Calculated properties

r2SCAN+rVV10 run on Si(100)-(2×1):Cl with one Cl per dimer atom, etch step (*Si)2(*SiCl)CCl + Cl2(g) → (*Si)2CCl2 + *SiCl2 (Cl2 breaking the C-Si dimer bond; C in place of the reacting Si atom), 1.18 nm² cell finished: d(C–Cl) of the new bond in the product = 1.80 Å, d(Si–Cl) of the new bond in the product = 2.09 Å